cesium mercury selenide Cs$_{2}$Hg$_{3}$Se$_{4}$ (space group Ibam, no. 72)
functional: r2SCAN+rVV10
energy of formation: -0.75 eV/atom

lithium manganese protactinium selenide Li$_{3}$Mn$_{2}$PaSe$_{6}$ (space group C2/m, no. 12)
functional: DFT-r2SCAN
mean Bader basin volume (Li): 3.9 Å³
mean Bader basin volume (Mn): 12.6 Å³
mean Bader basin volume (Pa): 19.4 Å³
mean Bader basin volume (Se): 32.9 Å³

CaVRu2 (space group P4/mmm)
functional: DFT-r2SCAN
volume: 16.2 Å³/atom

Au$_{5}$GeBi (space group P4/mmm, no. 123)
functional: DFT-r2SCAN
colour CIELAB (L*): 84
colour CIELAB (a*): -1
colour CIELAB (b*): 2
colour CIELAB (C*): 2

intermetallic LaY$_{5}$Mg$_{6}$ (space group Cmmm, no. 65)
functional: DFT-r2SCAN
site moments (La): -0.09 μB

SrFeO$_{2}$Br (space group C2/m, no. 12)
functional: r2SCAN+U
mean Bader basin volume (Sr): 18.1 Å³
mean Bader basin volume (Fe): 9.1 Å³
mean Bader basin volume (O): 15.1 Å³
mean Bader basin volume (Br): 38.2 Å³

BiMnO(AsO$_{4}$) (space group P-1, no. 2)
functional: r2SCAN+U
Neel temperature: 12 K
mean field temperature: 19 K
Curie Weiss temperature: -15 K
magnon bandwidth: 2.3 meV
fastest magnon speed: 1.3 km/s
slowest magnon speed: 0.30 km/s

radium palladium oxide RaPdO$_{2}$ (space group Cmcm, no. 63)
functional: DFT-r2SCAN
mean Bader charge (Ra): 1.61 e
mean Bader charge (Pd): 0.66 e
mean Bader charge (O): -1.14 e

potassium silver cerium bromide K$_{3}$Ag$_{2}$CeBr$_{9}$ (space group P-3m1, no. 164)
functional: r2SCAN+rVV10
volume: 34.1 Å³/atom

C$_{34}$H$_{30}$O$_{8}$ (space group P-1, no. 2)
functional: r2SCAN+rVV10 shifted to the HSE06 gap
refractive index at 589 nm (at 4° from c): 1.52
refractive index at 589 nm (nearly perpendicular to the ac plane): 1.88
refractive index at 589 nm (at 22° from a): 2.58

barium chromium sulfide Ba$_{2}$CrS$_{4}$ (space group Pnma, no. 62)
functional: r2SCAN+rVV10
field gradient Vzz (Cr): -0.30 ×10²¹ V/m²
field gradient's asymmetry (Cr): 0.48
quadrupole coupling size (Cr): 1.08 MHz
highest NQR line (Cr): 0.558 MHz

intermetallic La$_{2}$Cu$_{4}$ZnGa$_{3}$ (space group P-4m2, no. 115)
functional: DFT-r2SCAN
electrons per atom (filled shells, La 5d): 2.3
band centre from the Fermi level (filled shells, La 5d): -2.28 eV
electrons per atom (filled shells, La 4f): 0.2
band centre from the Fermi level (filled shells, La 4f): -1.72 eV
electrons per atom (filled shells, Cu 3d): 9.7
band centre from the Fermi level (filled shells, Cu 3d): -3.19 eV

intermetallic Nb$_{2}$ZnAl$_{3}$ (space group P6$_{3}$/mmc, no. 194)
functional: DFT-r2SCAN
elastic constant (C11): 304 GPa
elastic constant (C12): 70.9 GPa
elastic constant (C13): 80.5 GPa
elastic constant (C33): 313 GPa
elastic constant (C44): 106 GPa

Cs2UCl7 (space group C2/c)
functional: r2SCAN+U
other spins edge below the valence band top: 0.03 eV
other spins edge above the conduction band bottom: 0.56 eV

Au5SnSi (space group P4/mmm)
functional: DFT-r2SCAN
interband ε2 (0.5 eV): 85
interband ε2 (0.75 eV): 41
interband ε2 (1 eV): 31
interband ε2 (1.25 eV): 30
interband ε2 (1.5 eV): 27
interband ε2 (2 eV): 21

W2MoTe2Se4 (space group P3m1)
functional: r2SCAN+rVV10
electrons per atom (filled shells, W 5d): 5.0
band centre from the valence band top (filled shells, W 5d): -3.35 eV
electrons per atom (filled shells, Mo 4d): 5.5
band centre from the valence band top (filled shells, Mo 4d): -2.30 eV
electrons per atom (filled shells, Te 5s): 1.8
band centre from the valence band top (filled shells, Te 5s): -11.33 eV

Ba$_{3}$OTe$_{2}$ (space group Pnma, no. 62)
functional: r2SCAN+rVV10
nearest neighbours (Ba–O): 2.45 Å
nearest neighbours (Ba–Te): 3.45 Å

La5Fe3Al2 (space group I213)
functional: DFT-r2SCAN
mean Bader basin volume (La): 26.2 Å³
mean Bader basin volume (Fe): 25.7 Å³
mean Bader basin volume (Al): 20.1 Å³

intermetallic BaMgIn$_{6}$ (space group P4/mmm, no. 123)
functional: DFT-r2SCAN
wavelength (dip in reflectance): 490 nm
reflectance (dip in reflectance): 64 %

Cs2RbGdF6 (space group Fm-3m)
functional: r2SCAN shifted to the HSE06 gap
refractive index at long wavelengths: 1.46
electronic permittivity: 2.12
refractive index at 589 nm: 1.46
Abbe number: 91
onset of direct absorption at 1 per μm: 8.82 eV
calculated onset above band gap: 0.99 eV

double perovskite Sr$_{2}$NiReO$_{6}$
functional: r2SCAN+U
nearest neighbours (Re–O): 1.90 Å
nearest neighbours (Ni–O): 2.04 Å
nearest neighbours (Sr–O): 2.61 Å

KMnF4 (space group P21/c)
functional: r2SCAN+U
gap slope with pressure: -81.1 meV/GPa
calculated gap slope with log volume: 3.38 eV
calculated least direct gap slope with log volume: 3.28 eV
log moment slope with log volume: 0.04
hydrostatic bulk modulus: 41.7 GPa

intermetallic MgAu$_{6}$In (space group Amm2, no. 38)
functional: DFT-r2SCAN
nearest neighbours (Au–Au): 2.88 Å
nearest neighbours (Au–In): 2.91 Å
nearest neighbours (Mg–Au): 2.91 Å

intermetallic Sr$_{3}$Mg$_{2}$Ga$_{4}$ (space group C2/m, no. 12)
functional: DFT-r2SCAN
unscreened plasma energy of free electrons: 3.18 eV
least unscreened plasma energy over polarisations: 2.44 eV
lowest plasmon: 11.16 eV
sunlight absorbed by an opaque piece: 44 %
daylight through a 10 nm film: 25 %
width of hyperbolic range: 0.00 eV